compound & symmetry & case & method & remark & result \\
\hline
orthorhombic TaIr5 & Cmmm, no. 65 & - & r2SCAN+rVV10+SOC & - & average DOS within approximately ±0.2 eV of the Fermi level 0.556 states/eV per atom \\
rhombohedral BaPdAlGa & R3m, no. 160 & - & DFT-r2SCAN & - & average DOS within approximately ±0.2 eV of the Fermi level 0.720 states/eV per atom; mean magnitude of the group velocity on the Fermi surface 3.913 10⁵ m/s \\
TiMoZn4 & F-43m & - & DFT-r2SCAN & - & average DOS within approximately ±0.2 eV of the Fermi level 0.451 states/eV per atom; intraband plasma frequency ωp (isotropic average) 2.584 eV; orientationally averaged ρλ figure of merit 22.52 10⁻¹⁶ Ω m² \\
trigonal ordered Sn0.5Ge0.25Si0.25 & P3m1, no. 156 & (11-20)-plane biaxial strain: +1.5% & rSCAN & - & average DOS within approximately ±0.2 eV of the Fermi level 0.206 states/eV per atom; mean magnitude of the group velocity on the Fermi surface 4.576 10⁵ m/s \\
tetragonal yttrium dicarbide & I4/mmm, no. 139 & (001)-plane biaxial strain: -1% & DFT-HSE06 & - & average DOS within approximately ±0.2 eV of the Fermi level 0.221 states/eV per atom; mean magnitude of the group velocity on the Fermi surface 10.64 10⁵ m/s; total energy per atom referenced to zero strain 2.375 meV per atom; average in-plane stress (tensile positive) -2.770 GPa \\
orthorhombic YPdAl2 & Cmcm, no. 63 & - & DFT-HSE06 & - & average DOS within approximately ±0.2 eV of the Fermi level 0.363 states/eV per atom \\
cubic Ta2MoPd & Fm-3m, no. 225 & - & OFR2 & - & average DOS within approximately ±0.2 eV of the Fermi level 1.043 states/eV per atom; mean magnitude of the group velocity on the Fermi surface 3.580 10⁵ m/s \\
tetragonal CaYS2 & P4/mmm, no. 123 & - & DFT-PBEsol & - & average DOS within approximately ±0.2 eV of the Fermi level 0.279 states/eV per atom; mean magnitude of the group velocity on the Fermi surface 8.133 10⁵ m/s; isotropic shear modulus μ (Hill approximation) 53.16 GPa; polycrystalline Young's modulus (Hill) 131.4 GPa; C11 147.2 GPa; C12 79.28 GPa \\
ZrTiSnSe6 & P3m1 & +1% uniaxial strain along [0001] & DFT (LDA) & - & average DOS within approximately ±0.2 eV of the Fermi level 0.126 states/eV per atom \\
RuSn2 & I4/mcm & -0.8% biaxial strain in the (100) plane & DFT-r2SCAN & - & average DOS within approximately ±0.2 eV of the Fermi level 0.606 states/eV per atom; total energy per atom referenced to zero strain 1.983 meV per atom; average in-plane stress (tensile positive) -2.060 GPa \\
tetragonal YCuAu2 & I4/mmm, no. 139 & fixed YPtAu2 cell & DFT-r2SCAN & - & average DOS within approximately ±0.2 eV of the Fermi level 0.475 states/eV per atom; mean magnitude of the group velocity on the Fermi surface 5.085 10⁵ m/s; intraband plasma frequency ωp (isotropic average) 4.762 eV; intraband plasma energy for polarisation parallel to the basal plane 5.224 eV; intraband plasma energy for polarisation parallel to the c axis 3.668 eV; orientationally averaged ρλ figure of merit 13.49 10⁻¹⁶ Ω m² \\
CoIn2 & I4/mcm & - & DFT-PBEsol & doubtful & average DOS within approximately ±0.2 eV of the Fermi level 0.719 states/eV per atom \\
Sn5C2Ge3 & Cm & - & DFT-HSE06 & - & average DOS within approximately ±0.2 eV of the Fermi level 0.041 states/eV per atom \\
Co2AgAl & P3m1 & -1% uniaxial strain along [1-100] & AM05 & - & average DOS within approximately ±0.2 eV of the Fermi level 0.827 states/eV per atom; mean magnitude of the group velocity on the Fermi surface 2.886 10⁵ m/s; electron spin polarization in an energy window around EF -50.54 %; max. atomic spin moment ms 1.807 μ_B \\
Hf2PdAu & Fm-3m & - & HSE12s & - & average DOS within approximately ±0.2 eV of the Fermi level 0.888 states/eV per atom; mean magnitude of the group velocity on the Fermi surface 4.863 10⁵ m/s; isotropic shear modulus μ (Hill approximation) 23.00 GPa; polycrystalline Young's modulus (Hill) 65.74 GPa; C11 167.7 GPa; C12 148.6 GPa \\
TaPd2 & Immm & -1.5% uniaxial strain along [001] & DFT-HSE06 & - & average DOS within approximately ±0.2 eV of the Fermi level 0.455 states/eV per atom; mean magnitude of the group velocity on the Fermi surface 6.168 10⁵ m/s; total energy per atom referenced to zero strain 3.011 meV per atom; axial stress under uniaxial loading (tensile positive) -4.040 GPa \\